First-principles data

ordered Si0.5Ge2.5N4 (space group #9), Si_{Ge}^{×} (site 1 of 5), 28 atoms per supercell, pure elements as reference / DFT-PBE (remark: doubtful: it includes the strain energy of another functional's geometry) / E_f: -2.58 eV
α-lithium iodate, V_{Li}^{×}, 30 atoms per supercell, pure elements as reference / PBE+D3(BJ) (remark: doubtful: it includes the strain energy of another functional's geometry) / E_f: 5.04 eV
WMoS2Te2 (space group #156), V_{Mo}^{×}, 24 atoms per supercell, pure elements as reference / optB88-vdW (remark: doubtful: it includes the strain energy of another functional's geometry) / E_f: 3.50 eV
Ga3As2Sb (space group #8), V_{Ga}^{×} (site 1 of 6), 36 atoms per supercell, pure elements as reference / DFT (LDA) (remark: doubtful: it includes the strain energy of another functional's geometry) / E_f: 2.89 eV
NaGaSe2 (space group #140), Na_{Ga}^{×}, 32 atoms per supercell, pure elements as reference / DFT-PBEsol (remark: doubtful) / E_f: 2.03 eV
ordered AlSe0.5S0.5 (space group #187), V_{Al}^{×} (next to 1 Al and 3 S), 32 atoms per supercell, pure elements as reference / PBE+D3(BJ) / E_f: 2.99 eV
chalcopyrite cadmium tin arsenide, As_{Sn}^{×}, 32 atoms per supercell, pure elements as reference / DFT-PBEsol / E_f: 1.10 eV
SD-Li2PNO2, V_{N}^{×}, 48 atoms per supercell, pure elements as reference / DFT-PBEsol / E_f: 4.14 eV